PET-OMAD-S (machine-learned potential) predicts that a neutral Cu interstitial in Ge3Si3N8 (P-6) (28-atom cell, from the pure elements) has an E_f of 1.68 eV. r2SCAN+SOC gives neutral V(Mo) in MoNiP (P-62m) (relative to the pure elements, supercell of 27 atoms) (remark: doubtful: it includes the strain energy of another functional's geometry) an E_f of 0.27 eV. r2SCAN predicts that neutral H(i) in Cu3Sn (P63/mmc) (24-atom supercell, Cu-rich conditions) has an E_f of 0.91 eV. LAK predicts that a neutral H interstitial in Al3AsSb2 (P-4m2) (24-atom cell, from the pure elements) (remark: doubtful: it includes the strain energy of another functional's geometry) has an E_f of 1.89 eV. r2SCAN+D3(BJ) predicts that neutral V(Se) (next to 3 Sn) in SnPtS2Se2 (P3m1) (relative to the pure elements, supercell of 24 atoms) has an E_f of 1.54 eV. PBE gives a neutral Pd vacancy in LaPdGa3 (I-4m2) (25-atom cell, from the pure elements) (remark: doubtful: it includes the strain energy of another functional's geometry) an E_f of 1.41 eV. MACE-MPA-0 (machine-learned potential) gives neutral Se(Pd) in PdSeS (Pca21) (relative to the pure elements, supercell of 24 atoms) (remark: doubtful: it includes the strain energy of another functional's geometry) an E_f of 1.83 eV. LDA gives neutral F(i) in Ge2BiSbTe5 (Cm) (relative to the pure elements, supercell of 36 atoms) (remark: doubtful: it includes the strain energy of another functional's geometry) an E_f of -1.49 eV. PBE predicts that neutral V(O) (site 1 of 6) in SnCuO2 (Pm) (relative to the pure elements, supercell of 24 atoms) has an E_f of 2.36 eV. LDA gives a neutral Al vacancy in In2AlSb3 (P3m1) (24-atom cell, from the pure elements) an E_f of 2.05 eV. PET-OMat-S (machine-learned potential) predicts that neutral C(i) in Zn2La (Fd-3m) (24-atom supercell, Zn-rich conditions) (remark: doubtful) has an E_f of 2.15 eV. LAK gives neutral V(Al) (site 1 of 2) in ordered Sc0.625Al0.375N (Cmm2) (relative to the pure elements, supercell of 32 atoms) (remark: doubtful: it includes the strain energy of another functional's geometry) an E_f of 8.25 eV. PBEsol gives neutral V(P) in MoPO5 (P4/n) (relative to the pure elements, supercell of 28 atoms) an E_f of 5.55 eV. MACE-MPA-0 (machine-learned potential) predicts that neutral V(Li) (next to 3 Ag, 3 Al, 7 Li and 1 Sn) in AgLi5AlSn (R3m) (relative to the pure elements, supercell of 32 atoms) has an E_f of 1.14 eV. AM05 gives neutral V(Sn) in MgCu4Sn (F-43m) (relative to the pure elements, supercell of 24 atoms) (remark: doubtful: it includes the strain energy of another functional's geometry) an E_f of 2.84 eV. SevenNet-l3i5 (machine-learned potential) gives neutral Ge(Hf) (site 2 of 2) in ordered HfGe0.5Si0.5O4 (I-4) (relative to the pure elements, supercell of 24 atoms) an E_f of 8.43 eV. PET-OMat-S (machine-learned potential) gives neutral Vac(C) (next to 3 Si and 1 V) in VWSi2C4 (P3m1) (relative to the pure elements, supercell of 32 atoms) an E_f of 1.67 eV. PET-OMAD-S (machine-learned potential) gives a neutral S vacancy in BaPbSO6 (F-43m) (36-atom cell, from the pure elements) an E_f of 6.74 eV. PBEsol predicts that neutral P(B) in cubic boron phosphide (32-atom supercell, B-rich conditions) has an E_f of 4.33 eV. PBEsol gives a neutral Ir vacancy (6-fold site) in Sc4Ir7Si6 (Im-3m) (34-atom cell, from the pure elements) an E_f of 5.50 eV. PET-OMat-S (machine-learned potential) predicts that neutral V(Mo) in MoCrC2 (P-3m1) (relative to the pure elements, supercell of 36 atoms) has an E_f of 4.36 eV. r2SCAN gives a neutral Ru-on-Ge antisite in Ru4GeSi3 (R3) (32-atom cell, from the pure elements) (remark: doubtful: it includes the strain energy of another functional's geometry) an E_f of 2.26 eV. MACE-MPA-0 (machine-learned potential) gives neutral C(i) in wurtzite silicon carbide (36-atom supercell, C-rich conditions) an E_f of 4.68 eV. r2SCAN gives a neutral Si interstitial in PbSi4C5 (I-4) (30-atom cell, from the pure elements) (remark: doubtful: it includes the strain energy of another functional's geometry) an E_f of 8.30 eV. rev-vdW-DF2 predicts that neutral V(S) (site 7 of 7) in NbW3S7Se (P3m1) (relative to the pure elements, supercell of 36 atoms) has an E_f of 2.83 eV. PBE predicts that neutral V(Si) (4-fold site) in γ-silicon nitride (28-atom supercell, N-rich conditions) has an E_f of 6.92 eV. PBEsol gives a neutral Zr vacancy (site 2 of 2) in Zr4WC5 (R-3m) (30-atom cell, from the pure elements) an E_f of 9.48 eV. PBEsol gives neutral V(Mg) in MgTaNbO6 (P-421m) (relative to the pure elements, supercell of 36 atoms) an E_f of 8.98 eV. PBEsol gives neutral V(Hf) (6-fold site) in HfGe2N4 (R3m) (relative to the pure elements, supercell of 28 atoms) an E_f of 11.03 eV. PET-MAD-S 1.6 (machine-learned potential) predicts that neutral Ta(Hf) in HfTaC2 (R-3m) (relative to the pure elements, supercell of 28 atoms) has an E_f of 0.92 eV. LDA predicts that neutral V(N) (next to 2 In and 4 Y) in YScIn2N4 (P4/mmm) (relative to the pure elements, supercell of 32 atoms) (remark: doubtful: it includes the strain energy of another functional's geometry) has an E_f of 3.02 eV. WC predicts that neutral V(Ge) (site 2 of 7) in Ge7Si5 (P3m1) (48-atom supercell, Ge-rich conditions) (remark: doubtful: it includes the strain energy of another functional's geometry) has an E_f of 2.83 eV.